monoclinic ZrO2 (P21/c), N on O's site next to Si on Zr's site, charge 0, spin 1/2, on the O site with 4 Zr at a mean 2.21 Å, about C1 symmetry, nucleus: Zr with 6 O at 2.00 to 2.27 Å and 1 N at 2.86 Å, 2.86 Å from the atom with the most spin | HSE06 (remark: this charge is never the stable one; the isotropic part is numerically unsure by about 3 MHz; the isotropic part lacks core polarization) | isotropic ⁹¹Zr HFCC -0.60 MHz